Task: estimate the rev-vdW-DF2 result for the reaction Cu(Me-amd)* + H* → Cu* + HMe-amd* on Al-terminated θ-CuAl2(001) precovered with 16.4 H per nm² (1.46 nm² cell, HMe-amd: N,N'-dimethylacetamidine, Me-amd: N,N'-dimethylacetamidinate) (remark: the barrier may be too high, as the path starts above the reactants' lowest state; the surface itself rearranges; the layer rearranges into a higher form than its reference, and a lower one may exist; the search may have missed a lower arrangement of the layer; may include a further rebuilding of the surface; a lower path, on which other bonds change too, may exist; the barrier may be too low, as DFT didn't follow the whole path; DFT didn't follow the whole path).
Answer: Cu-N distance in the transition state (breaking bond) 2.16 Å, N-H distance in the transition state (forming bond) 1.36 Å, magnitude of the transition state's imaginary frequency (rigid slab) 1364 cm-1, net Bader charge on the adsorbate in the transition state -1.03 e and zero-point correction to the forward barrier -0.07 eV